Simulation summary

MnPt₁₅ (Pm-3m) by GGA-PBEsol => total magnetic moment per atom 0.22 μB/atom
AgIn₈Bi₂ (C2/m) by GGA-PBEsol => lattice parameter a 16.66 Å, lattice parameter b 5.080 Å, c 6.934 Å, ρ 8.433 g cm⁻³, ⟨dNN⟩ 3.072 Å, β angle of the conventional unit cell 104.2 deg
TaV₂Ni₆Mg₃ (Cmmm) by PET-OMat-S (machine-learned potential) => incompressibility 121 GPa
C₆Al₂Cl₁₀N₂S₄ (P-1), +2% uniaxial strain along [001] by DFT-LDA (remark: doubtful) => mh* (harmonic average over directions) 2.647 m_e
AgCuHgHfS₄ (I-4) by r²SCAN => volume per atom 22.7 Å^3/atom
BaZrN₂ (P4/nmm), +1.5% uniaxial strain along [001] by r2SCAN+rVV10 => mh* (harmonic average over directions) 0.531 m_e, strain energy 1.159 meV/atom, tension-positive uniaxial stress 1.474 GPa
La₅P₄Sb (C2/m) by GGA-PBEsol => volume per atom 28.0 Å^3/atom
Ti4CoSe8 (C2/m) by r²SCAN => formation enthalpy -1.21 eV atom⁻¹